| crystal | symmetry | functional | B0 [GPa] | measured |
|---|---|---|---|---|
| polar orthorhombic hafnium dioxide | Pca21 | r2SCAN meta-GGA | 223 | HfO2 (PbCl2 type, Pnma): bulk modulus 340 GPa |